Computed values

Task: estimate the r2SCAN on HSE06 geometries result for the As_{Si}–B_{Si} pair in α-quartz silicon dioxide in No. 154 (charge -1, spin 1/2, about C1 symmetry, nucleus: As with 4 O at 1.75 to 1.89 Å, part of the defect and with the most spin) (remark: this charge is never the stable one; the isotropic part lacks core polarization; in a test radical the isotropic part was over 25% off the all-electron value).
Answer: Fermi contact hyperfine constant of ⁷⁵As 3561 MHz and ⁷⁵As anisotropic HFCC (A∥ − A_iso)/2 76.4 MHz

Q: What does r2SCAN on HSE06 geometries give for the v_{Ga}–H_{i} pair in zinc-blende gallium(III) arsenide (charge -1, spin 1/2, about Cs symmetry, nucleus: As with 4 Ga at 2.45 to 2.49 Å, 4.16 Å from the atom with the most spin, mean of 2 alike) (remark: probably depends on the cell's size; the isotropic part lacks core polarization; in a test radical the isotropic part was over 25% off the all-electron value)?
A: The Fermi contact hyperfine constant of ⁷⁵As is 20.6 MHz and the ⁷⁵As anisotropic HFCC (A∥ − A_iso)/2 is 16.3 MHz.

Task: estimate the PBEsol on HSE06 geometries result for the As_{Si}–Zn_{Si} pair in diamond cubic elemental silicon (charge 0, spin 1/2, about Cs symmetry, nucleus: As with 3 Si at 2.39 Å and 1 Zn at 2.45 Å, part of the defect, 3.93 Å from the atom with the most spin) (remark: the isotropic part lacks core polarization; in a test radical the isotropic part was over 25% off the all-electron value).
Answer: Fermi contact hyperfine constant of ⁷⁵As -11.5 MHz and ⁷⁵As anisotropic HFCC (A∥ − A_iso)/2 2.49 MHz

Task: estimate the HSE result for As on Si's site next to N on C's site in 4H-SiC in P63mc (4H polytype, charge +1, spin 1/2, on the hexagonal site of C and the quasi-cubic site of Si, about Cs symmetry, nucleus: As with 3 C at 1.92 Å, part of the defect and with the most spin) (remark: the isotropic part lacks core polarization; in a test radical the isotropic part was over 25% off the all-electron value).
Answer: Fermi contact hyperfine constant of ⁷⁵As 1913 MHz and ⁷⁵As anisotropic HFCC (A∥ − A_iso)/2 156 MHz